Simulation summary

HISS+SOC gives AgAl (Cmcm) a density of states within about 0.2 eV of the Fermi level of 0.208 states/eV per atom. HSE03 predicts that TaB (Cmcm) (+1.5% shear strain between [100] and [010]) has a density of states within about 0.2 eV of the Fermi level of 0.196 states/eV per atom, a mean Fermi velocity of 7.063 10⁵ m/s, an energy relative to the unstrained cell of 1.999 meV/atom and a shear stress of 3.821 GPa. OFR2 gives Mg1 Sn1 Te2 (R-3m, #166) (at 1.5 GPa) a density of states within about 0.2 eV of the Fermi level of 0.022 states/eV per atom. HSE03+SOC gives Al1 Pt1 Si1 (P4/nmm, #129) a density of states within about 0.2 eV of the Fermi level of 0.265 states/eV per atom. r2SCAN+rVV10 gives Bi2 Ni1 (C2/m, #12) (at 1.5 GPa) a density of states within about 0.2 eV of the Fermi level of 0.420 states/eV per atom. TM gives Zr2SSeTe2 (P3m1) a density of states within about 0.2 eV of the Fermi level of 0.489 states/eV per atom. PBEsol+D3(BJ) predicts that Ga4 N2 P1 Sb1 (P-4m2, #115) has a density of states within about 0.2 eV of the Fermi level of 0.249 states/eV per atom. r2SCAN predicts that Au1 Cu1 (P-6m2, #187) has a density of states within about 0.2 eV of the Fermi level of 0.297 states/eV per atom, a mean Fermi velocity of 11.48 10⁵ m/s, a Drude plasma energy (mean over directions) of 8.470 eV, a Drude plasma energy (in the basal plane) of 8.407 eV, a Drude plasma energy (along c) of 8.593 eV and a resistivity times mean free path, ρλ (mean over directions) of 8.205 10⁻¹⁶ Ω m². HSE06 predicts that Au2 Mo1 Ta1 (Pmmm, #47) has a density of states within about 0.2 eV of the Fermi level of 0.658 states/eV per atom and a mean Fermi velocity of 5.236 10⁵ m/s. LDA gives α-VIr (Cmmm, #65) a density of states within about 0.2 eV of the Fermi level of 0.662 states/eV per atom and a mean Fermi velocity of 2.915 10⁵ m/s. LDA gives C4 V3 W1 (Pmm2, #25) a density of states within about 0.2 eV of the Fermi level of 0.899 states/eV per atom. r2SCAN+SOC gives Sn1 V2 (I4/mmm, #139) (at 6 GPa) a density of states within about 0.2 eV of the Fermi level of 0.624 states/eV per atom and a mean Fermi velocity of 3.386 10⁵ m/s. SCAN gives C2 Hf1 N1 Ti2 (P3m1, #156) a density of states within about 0.2 eV of the Fermi level of 0.200 states/eV per atom. WC predicts that Cr5 Ti1 (C2/m, #12) (-2.4% biaxial strain in the (010) plane) has a density of states within about 0.2 eV of the Fermi level of 0.648 states/eV per atom, an energy relative to the unstrained cell of 15.25 meV/atom and a mean in-plane stress, positive in tension of -8.910 GPa. LDA predicts that MgPtPd2 (P4/mmm) has a density of states within about 0.2 eV of the Fermi level of 0.976 states/eV per atom, a mean Fermi velocity of 3.824 10⁵ m/s, a shear modulus (Hill average) of 65.06 GPa, a Young's modulus (Hill average) of 175.0 GPa, an elastic constant C11 of 236.7 GPa and an elastic constant C12 of 153.6 GPa. optB86b-vdW gives O4 Pb2 V1 (I4/mmm, #139) a density of states within about 0.2 eV of the Fermi level of 0.317 states/eV per atom, a spin polarisation near the Fermi level of 86.77 % and a largest spin moment on one atom of 0.930 μB.